When Hf-site Zr paired with a vacant Hf site in orthorhombic hafnia (space group Pca21, #29) is calculated with HSE06 hybrid DFT (remark: Zr_Hf–v_Hf(-4) may not be converged; Zr_Hf–v_Hf can rearrange into a lower defect; shallow levels aren't counted), the lowest stable charge is -4 e.